Computed values

r2SCAN on r2SCAN+rVV10 geometries gives one H2 molecule in GeS2 (amorphous) (deepest energy well in a single cell, centered 3.29 Å from the closest atom of the undisturbed matrix, with a closest contact of 3.15 Å between H and S) (remark: not checked against measurements; a learned potential made the glass) a solution energy (from the free gas, negative if bound) of -0.04 eV.

r2SCAN gives substitutional In on the Al site in Al1 Ni1 (Pm-3m) (remark: not checked against measurements) a solution energy (against bulk In and bulk Al) of 1.61 eV.

PBE0-D3(BJ) on r2SCAN+rVV10 geometries predicts that one NO molecule in amorphous SiN:H network in which H makes up 20% of the atoms (Si44N62H26 cell) (guest in the most stable position of one cell, its centre 1.69 Å from the nearest atom of the empty glass, nearest guest–host pair N–N at 2.11 Å) (remark: not checked against measurements; the glass is a bond-switching model; the search can miss sites where the gas takes an electron or reacts) has a solution energy (from the free gas, negative if bound) of 0.29 eV.

r2SCAN+rVV10 on r2SCAN geometries gives an extra Ru atom in amorphous SiOCN with 11% H (charge 0, mean over cells' lowest sites) (remark: not checked against measurements; the glass is a bond-switching model) a solution energy (against bulk Ru) of 2.99 eV and a solution energy (against a free Ru atom) of -3.68 eV.

r2SCAN predicts that substitutional Ge on the Ta site in C1 Ta1 (Fm-3m) (remark: not checked against measurements) has a solution energy (against bulk Ge and bulk Ta) of 4.81 eV.

RPBE on rescaled r2SCAN geometries predicts that the O interstitial in Al1 Rh1 (Pm-3m) (most favorable site, O 2-fold coordinated to Al, μ_O referenced to H2O consumed and H2 formed) (remark: not checked against measurements) has a solution energy (without zero-point energy) of 2.89 eV and a solution energy (with zero-point energy from r2SCAN) of 2.68 eV.

RPBE on rescaled r2SCAN geometries predicts that C trapped at a vacancy of Ta in TaN (P-6m2) (C next to 1 N, host N displaced off the lattice sites, including the vacancy's formation, C taken from CH4 with release of H2, removed Ta referred to the pure element) (remark: not checked against measurements) has a solution energy (without zero-point energy) of 7.28 eV and a solution energy (with zero-point energy from r2SCAN) of 6.76 eV.

PBEsol on r2SCAN geometries gives a single interstitial Ru atom in a-Si2N2O (charge state q = +3, electron chemical potential at midgap, average over the cells' most stable sites) (remark: not checked against measurements; a learned potential made the glass; the guest binds to a flaw of the glass in some cells) a solution energy (against bulk Ru) of 7.72 eV and a solution energy (against a free Ru atom) of -0.04 eV.